Calculated properties

Calculations on scission of surface-bound (CH₃)₂NNH₂ into surface-bound N(CH₃)₂ and NH₂ on Ru(0001) predosed with Cl to 5.9 atoms/nm² (cell cross-section 1.02 nm^2) with harmonic transition-state theory on r2SCAN+rVV10//rev-vdW-DF2 (remark: the same calculation in rev-vdW-DF2 missed its lab check on clean surfaces' barriers; any barrier to entering the layer is left out; may be too fast, as any rise to the separated fragments isn't counted) yield a log10 of the reactive sticking probability at 300 °C, assuming no blocking by the layer of 0.0. With harmonic transition-state theory on rev-vdW-DF2, we obtain for the loss of one O atom from adsorbed MoOCl₃ to the Mo(110) surface, leaving MoCl₃* and O*, at an oxygen precoverage of 10.7 atoms per nm² (cell cross-section 1.12 nm^2) (remark: this method missed its lab check on clean surfaces' barriers; the layer has a lower arrangement that the search missed; the barrier may be far too high, as the path may not begin at the reactant's lowest pose; the layer rearranges into a higher form than its reference, and a lower one may exist; only an estimate, as no saddle converged; may be too fast, as any rise to the separated fragments isn't counted) a log10 of the reactive sticking probability at 300 °C, assuming no blocking by the layer of 0.0.